Calculated properties

Q: What does r2SCAN+rVV10 give for Ac2TeSe (space group I41/amd)?
A: The bulk elastic modulus is 64 GPa.

Q: What does HSE give for Al6Ca5O24V4 (space group I4122, tetragonal)?
A: The static k value is 10.6.

Task: estimate the PET-MAD corrected by r2SCAN, by classical dynamics result for AsN4Pa3 (space group R-3m, rhombohedral) (temperature: 1600).
Answer: average linear CTE (300–1600 K, MD with a DFT-corrected MLIP) 9.4 ×10⁻⁶ K⁻¹

Q: What does r²SCAN give for Ta36HgSi17C18 (space group P-6m2)?
A: The volume per atom is 13.8 Å^3/atom.

Task: estimate the r²SCAN result for the (102) surface of Co4Sc3Cr2V3O16 (space group P2).
Answer: γ_surf 1.59 J m⁻²

Q: What does r²SCAN give for Cr6Lu3O24Sc (space group C2, monoclinic)?
A: The volume per atom is 13.1 Å^3/atom.

Q: What does G₀W₀@r2SCAN (with r2SCAN's spin-orbit coupling added) give for As2Ca4Se5Sr2Zn2 (space group R-3m, rhombohedral)?
A: The calculated direct QP gap (G₀W₀+SOC) is 1.60 eV and the calculated Eg,dir − Eg (G0W0+SOC) is 0.00 eV.

Task: estimate the r²SCAN result for Al7Ga9O24 (space group Pm, monoclinic).
Answer: net magnetic moment μ 0.00 μB per atom